Calculated properties

Crystal, Case, Theory, Remark, Isotropic ⁹¹Zr HFCC [MHz]
baddeleyite (ZrO2), "complex formed by an oxygen vacancy and substitutional scandium on the zirconium site, charge 0, spin 1/2, on the O site with 3 Zr at a mean 2.09 Å, about C1 symmetry, nucleus: Zr with 6 O at 2.04 to 2.26 Å, with the most spin", r2SCAN on HSE06 geometries, "hardly checked against measurements for such a metal; much of the isotropic part may be the PAW potential's error; the isotropic part is numerically unsure by about 3 MHz; the orbital term is left out, and may be large; the isotropic part lacks core polarization; in a test radical the isotropic part was over 25% off the all-electron value", -84.7